Simulation summary

## CuVBr$_4$ in P2/c
r2SCAN+U+rVV10 results
calculated band gap E$_g$: 0.43 eV